DFT results

crystal	space group	functional	remark	formation energy [eV/atom]
Au₄BaAs₂	C2/m	PET-OMat-S (machine-learned potential)	-	-0.34
Sn₂CoCe₆	P6̄2m	mBEEF	doubtful: it includes the strain energy of another functional's geometry	-0.36